DFT results

clean AlN(10$\bar{1}$0) surface, surface Al atom (bonded to 3 N, and to O of the adsorbate; 0.1 Å above the adsorbate-free surface's top heavy atom; one of 2 alike) beside reacted H2O2 (split into O2 (on Al) and 2 × H (on N)), θ = 1.08 nm⁻² / r2SCAN on r2SCAN+rVV10 geometries (remark: other products may be lower) / Bader charge of Al (ground state): 2.42 e / Bader charge of Al (with the core hole, counting its charge): 2.73 e / range of the initial-state Al 2p3/2 shifts over the like atoms (highest less lowest): 0.15 eV
Al(111) (clean surface), surface Al atom (bonded to 7 Al, and to F of the adsorbate; 0.3 Å above the adsorbate-free surface's top heavy atom) beside reacted WF6 (split into F5W (on Al) and F (on Al)), θ = 0.91 nm⁻² / r2SCAN on r2SCAN+rVV10 geometries (remark: other products may be lower) / Bader charge of Al (ground state): 0.98 e / Bader charge of Al (with the core hole, counting its charge): -0.20 e
α-aluminum(III) oxide, silicon–vacancy complex ($\mathrm{Si_{Al}}$–$\mathrm{Va_{O}}$), charge -1, atom: Al with 5 O at 1.87 to 2.07 Å and 1 Si at 2.34 Å, 2.0 Å from the defect / DFT (r2SCAN) / Bader charge of Al (ground state): 2.37 e / change in the Bader charge of Al (from the perfect crystal): -0.14 e
clean RuAl(110) surface, surface Al atom (bonded to 6 Ru and Al, and to F of the adsorbate; 0.2 Å above the adsorbate-free surface's top heavy atom; one of 2 alike) beside intact adsorbed WF6, θ = 1.00 nm⁻² / r2SCAN on r2SCAN+rVV10 geometries (remark: partly dissociated, with a bond stretched by over 18%; at best metastable, as a reacted form is lower) / Bader charge of Al (ground state): 1.90 e / Bader charge of Al (with the core hole, counting its charge): 0.72 e
clean NiAl(110) surface, surface Al atom (bonded to 6 Ni and 4 Al, and to Cl of the adsorbate; 0.1 Å below the adsorbate-free surface's top heavy atom; one of 3 alike) beside reacted WCl6 (split into Cl4W (on Al and Ni) and 2 × Cl (on Al and Ni)), θ = 1.08 nm⁻² / r2SCAN on r2SCAN+rVV10 geometries (remark: other products may be lower) / Bader charge of Al (ground state): 1.78 e / Bader charge of Al (with the core hole, counting its charge): 0.32 e / range of the initial-state Al 2p3/2 shifts over the like atoms (highest less lowest): 0.23 eV
excess Al atom in non-crystalline La$_{2}$Si$_{2}$O$_{7}$, charge state +1, averaged over the lowest-energy site in each cell / DFT (r2SCAN) (remark: a learned potential made the glass) / Bader charge of Al: 1.87 e / net spin moment: 0 μB
NbC (Fm-3m), Al on Nb's site / DFT (r2SCAN) / Bader charge of Al: 2.48 e / magnetic moment of Al: 0.0 μB / relaxation volume: -3.0 Å³ / shortest Al-C distance: 2.18 Å
zinc-blende aluminium arsenide (No. 216), aluminum–arsenic divacancy ($\mathrm{Va_{Al}}$–$\mathrm{Va_{As}}$), in the q = -2 charge state / DFT (r2SCAN) (remark: the vacancy's electrons may be shared out unevenly) / Bader charge of Al (mean over 3 atoms 2.9 Å from the defect's centre): 1.47 e / Bader charge of As (mean over 3 atoms 2.9 Å from the defect's centre): -1.81 e / Bader charge of As (mean over 6 atoms 4.1 Å from the defect's centre): -1.95 e / Bader charge of Al (mean over 6 atoms 4.1 Å from the defect's centre): 1.96 e
InGaZnO$_{4}$ (indium gallium zinc oxide) (No. 10), aluminum–nitrogen complex ($\mathrm{Al_{Zn}}$–$\mathrm{N_{O}}$), Ga and Zn ordered in rows, charge 0, on the O site with 2 Ga at 1.89 to 1.90 Å and 2 Zn at 1.99 to 2.34 Å, atom: Al with 4 O at 1.82 to 1.93 Å and 1 N at 1.99 Å, part of the defect / DFT (r2SCAN) / Bader charge of Al (ground state): 2.50 e
pair of Ru(0001) electrodes separated by amorphous Al$_{2}$O$_{3}$, Al atom (bonded to 3 O at 1.77 to 1.85 Å and 2 Ru at 2.52 to 2.92 Å; 2.3 Å into the amorphous Al2O3 from the electrode's outer plane) in a stack / DFT (r2SCAN) (remark: one small model of the interface; the stack has a lower, rebuilt form) / Bader charge of Al (ground state): 2.39 e / gain of electrons on the atom with a core hole (in the bands within about 1 eV of the Fermi level): 0.02
TaC (Fm-3m), interstitial Al / DFT (r2SCAN) / Bader charge of Al: 2.34 e / magnetic moment of Al: 0.0 μB / relaxation volume: 18.5 Å³ / shortest Al-C distance: 1.92 Å / shortest Al-Ta distance: 2.35 Å
bare (0001)-oriented β-Si$_{3}$N$_{4}$ surface, Al atom (bonded to 3 N of the surface) of reacted AlMe2Cl (split into Al (on N), 2 × CH3 (on Si) and Cl (on Si)), θ = 0.67 nm⁻² / r2SCAN on r2SCAN+rVV10 geometries (remark: the surface is metastable, as it has a lower form; other products may be lower) / Bader charge of Al (ground state): 2.37 e / Bader charge of Al (with the core hole, counting its charge): 2.51 e / adsorbate's gain of Bader electrons with the core hole (which overstates the charge transfer): 0.73